Calculated properties

DFT-PBEsol predicts that CaGa₂Se₂Te₂ (space group Cccm) ((001) biaxial strain, ε = +1.2%) has a hole mass (harmonic mean over directions) of 0.520 m_e, an energy relative to the unstrained cell of 1.992 meV/atom and a mean in-plane stress, positive in tension of 0.947 GPa.
TASK gives KScSSe (space group R3m) a hole mass (harmonic mean over directions) of 0.518 m_e.